DFT results

[r2SCAN+rVV10 with HSE06 band edges] L12 NbIr₃ (110)/cubic ZnS (110) (remark: this method failed a lab check: a barrier's change between two metals on one substrate): Schottky barrier Φn = 1.40 eV, Schottky barrier Φp = 2.01 eV
[r2SCAN with hybrid band edges] amorphous Ta2Ti2O9 on GaN (remark: a learned potential made the glass; this method failed a lab check: barrier for electrons): ΔEc (barrier for electrons) = 0.936 eV
[r2SCAN+rVV10 with HSE06 band edges] monoclinic Ta₂Te₃ (201̄)/cubic KBr (100) (remark: this method failed a lab check: a barrier's change between two metals on one substrate): Schottky barrier Φn = 3.64 eV, Schottky barrier Φp = 1.88 eV
[r2SCAN with hybrid band edges] a-Al₀.₅B₀.₅O₀.₉₁N₀.₃₉/GaN interface (remark: a learned potential made the glass; this method failed a lab check: barrier for electrons): ΔEc (barrier for electrons) = 3.33 eV
[r2SCAN+rVV10 with HSE06 band edges] monoclinic NbAs₂ (201̄)/tetragonal Si₃Ge (210) [diamond structure (310)] (remark: this method failed a lab check: a barrier's change between two metals on one substrate): Schottky barrier Φn = 0.317 eV, Schottky barrier Φp = 0.508 eV
[r2SCAN+rVV10 with HSE06 band edges] CrB-type NiB (110)/orthorhombic MoO₃ (100) (remark: this method failed a lab check: a barrier's change between two metals on one substrate): Schottky barrier Φn = 0.254 eV, Schottky barrier Φp = 2.95 eV
[r2SCAN+rVV10 with HSE06 band edges] rhombohedral Bi (011̄2)/tetragonal SrO₂ (001) (remark: this method failed a lab check: a barrier's change between two metals on one substrate): Schottky barrier Φn = 2.55 eV, Schottky barrier Φp = 2.15 eV
[r2SCAN with HSE06 band edges] Lu on CdSe(000-1) (remark: this method failed a lab check: a barrier's change between two contacts on one III–V crystal; this method failed a lab check: a barrier's change between two nitrides or other such compounds on Si or Ge): Schottky barrier Φn = -0.130 eV, Schottky barrier Φp = 1.55 eV
[r2SCAN+rVV10 with HSE06 band edges] hexagonal YCu₅ (0001)/corundum-type Mg₄Nb₂O₉ (0001) (remark: this method failed a lab check: a barrier's change between two metals on one substrate): Schottky barrier Φn = 0.373 eV, Schottky barrier Φp = 4.87 eV
[r2SCAN+rVV10 with HSE06 band edges] anti-ThCr2Si2-type La₂BiO₂ (101)/α-Li₃N (112̄0) (remark: this method failed a lab check: a barrier's change between two metals on one substrate): Schottky barrier Φn = 0.486 eV, Schottky barrier Φp = 1.52 eV
[r2SCAN with HSE06 band edges] Ta on Si (100): Schottky barrier Φn = 0.366 eV, Schottky barrier Φp = 0.753 eV; vs experiment: Ta on Si: Schottky barrier for electrons 0.58 eV (n-type Si)
[r2SCAN with HSE06 band edges] Re on SiGe(110): Schottky barrier Φn = 0.596 eV, Schottky barrier Φp = 0.438 eV
[r2SCAN+rVV10 with HSE06 band edges] Fm-3m Au(100) on C2/c Y2SiO5(10-1) (remark: this method failed a lab check: a barrier's change between two metals on one substrate): Schottky barrier Φn = 3.25 eV, Schottky barrier Φp = 3.31 eV
[r2SCAN+rVV10 with HSE06 band edges] La-terminated X1 oxyorthosilicate-structured La₂SiO₅ (010)/W (110) interface: Schottky barrier Φn = 1.93 eV
[r2SCAN+rVV10 with HSE06 band edges] hexagonal FeSn (0001)/trigonal SrMg₂Sb₂ (0001) (remark: this method failed a lab check: a barrier's change between two metals on one substrate): Schottky barrier Φn = 0.278 eV, Schottky barrier Φp = 1.02 eV
[r2SCAN+rVV10 with HSE06 band edges] Pbcn V2C(111) on Fm-3m MgO(100) (remark: this method failed a lab check: a barrier's change between two metals on one substrate): Schottky barrier Φn = 2.32 eV, Schottky barrier Φp = 4.38 eV
[r2SCAN+rVV10 with HSE06 band edges] delafossite PtCoO₂ (011̄2)/orthorhombic SnS (100) (remark: this method failed a lab check: a barrier's change between two metals on one substrate): Schottky barrier Φn = 0.698 eV, Schottky barrier Φp = 0.531 eV
[r2SCAN+rVV10 with HSE06 band edges] R-3m PdCoO2(0001) on F-43m ZnS(111)B, fit 2 (remark: this method failed a lab check: a barrier's change between two metals on one substrate): Schottky barrier Φn = 1.78 eV, Schottky barrier Φp = 1.62 eV
[r2SCAN+rVV10 with HSE06 band edges] cubic LuPd (100)/cubic NaF (100) (remark: this method failed a lab check: a barrier's change between two metals on one substrate): Schottky barrier Φn = 3.67 eV, Schottky barrier Φp = 5.17 eV
[r2SCAN with hybrid band edges] a-Al₀.₈Nd₀.₂O₁.₅/GaN interface (remark: a learned potential made the glass; this method failed a lab check: barrier for electrons; 4f levels left out): ΔEc (barrier for electrons) = 2.13 eV
[r2SCAN+rVV10 with HSE06 band edges] R-3m Sb(0001) on P63mc AlN(11-20) (remark: this method failed a lab check: a barrier's change between two metals on one substrate): Schottky barrier Φn = 3.18 eV, Schottky barrier Φp = 2.46 eV
[r2SCAN+rVV10 with HSE06 band edges] L21 Co₂FeAl (110)/SiO₂ (100) [P4₁2₁2] (remark: this method failed a lab check: a barrier's change between two metals on one substrate): Schottky barrier Φn = 3.38 eV, Schottky barrier Φp = 4.18 eV
[r2SCAN+rVV10 with HSE06 band edges] fcc Au (110)/orthorhombic Sb₂Se₃ (100) (remark: this method failed a lab check: a barrier's change between two metals on one substrate): Schottky barrier Φn = 0.388 eV, Schottky barrier Φp = 0.953 eV
[r2SCAN+rVV10 with HSE06 band edges] Fm-3m NiSi2(111) on F-43m BAs(111)B, fit 2 (remark: this method failed a lab check: a barrier's change between two metals on one substrate): Schottky barrier Φn = 1.13 eV, Schottky barrier Φp = 0.620 eV